DFT results

Ru$_3$CoPtNi (space group P4mm, no. 99) (in the Fe$_3$CoPtNi lattice) was studied in DFT (r2SCAN), where its magnetization M equals 0.36 μB/atom.
Within SevenNet-l3i5 (machine-learned potential), NaBaVF$_6$ (space group P312, no. 149) is found to have a min. optical phonon freq. at Γ (imag. as negative) of 46.67 cm-1.
In$_3$Al$_2$As$_3$Sb$_2$ (space group Imm2, no. 44) was studied in DFT (r2SCAN), where its absorption edge at α = 10 μm⁻¹ equals 1.960 eV, its power reflection coefficient at 589 nm equals 36.99 %, its refractive index at a wavelength of 589 nm equals 4.001, its k at 589 nm equals 0.625, its refractive index at a wavelength of 193 nm equals 1.096 and its k at 193 nm equals 2.321.
MgHg$_2$Zn$_3$Se$_6$ (space group Pmm2, no. 25) was studied in hybrid DFT (HSE06), where its calculated minimum direct band gap equals 1.457 eV and its median of the optical transition energies equals 6.082 eV.
Within rVV10, C$_6$H$_{12}$N$_2$S$_4$Sn (space group C2/c, no. 15) (remark: doubtful) is found to have a m$_e$* of 2.20 m_e.
Within PBE+U, Ba$_2$LaCr$_3$O$_8$ (space group P4/mmm, no. 123) is found to have a formation energy from the elements of -2.79 eV atom⁻¹.
MnLi$_4$Au (space group Cmmm, no. 65) was studied in DFT (r2SCAN) (remark: not the ground state), where its formation energy from the elements equals -0.18 eV atom⁻¹.
Within r2SCAN+D3(BJ), RbAsH$_6$ (space group Pmmm, no. 47) (at 2.5 GPa) is found to have an electronic DOS in a window of about ±0.2 eV centered on the Fermi energy of 0.068 states/eV per atom.